Simulation summary

DFT-PBE gives InSc₂N₃ (Immm) (P = 2 GPa) a lowest optical phonon at the zone centre (negative if imaginary) of 133.0 cm⁻¹, a mean electronic relative permittivity of 9.506 and a long-wavelength refractive index (mean over directions) of 3.083.